Within vdW-DF, FeB2 (space group Pnma) (at 20 gigapascals) is found to have a computed VBM–CBM gap of 0.43 eV.
GaHg2CuTe3S (space group Cm) ((001) in-plane biaxial strain of +3.6%) was studied in r²SCAN (remark: doubtful: so small a gap may close between the k-points), where its computed VBM–CBM gap equals 0.08 eV.